Simulation summary

cubic diamond (carbon), molybdenum substitutional, charge 0, spin 1, about Td symmetry, nucleus: C with 4 C at 1.52 to 1.54 Å, 5.07 Å from the atom with the most spin, mean of 12 alike
functional: HSE06
A_iso(¹³C): 0.81 MHz
dipolar part of the ¹³C hyperfine interaction, (A∥ − A_iso)/2: 0.14 MHz
local spin population from Voronoi analysis: 0.001 electrons

4H-silicon carbide, complex formed by a vanadium-on-silicon substitution and a phosphorus-on-silicon substitution, 4H polytype, charge +1, spin 1/2, on the quasi-cubic site of Si and the quasi-cubic site of Si, about C1 symmetry, nucleus: C with 3 Si at 1.87 to 1.89 Å and 1 V at 1.95 Å, 1.95 Å from the atom with the most spin
functional: DD-PBE0 on HSE06 geometries
A_iso(¹³C): -16.8 MHz
dipolar part of the ¹³C hyperfine interaction, (A∥ − A_iso)/2: 0.82 MHz
local spin population from Voronoi analysis: -0.018 electrons